Computed values

| compound | symmetry | functional | result |
|---|---|---|---|
| K3Np2O5F2 | I4/mmm | r²SCAN | shortest Np–O bond length 2.15 Å; shortest Np–F bond length 2.34 Å; shortest K–F bond length 2.59 Å; shortest K–O bond length 2.91 Å |
| Li2 S4 Ta1 V1 | P-6m2 | r²SCAN | density of states at the Fermi level 0.087 per eV per atom |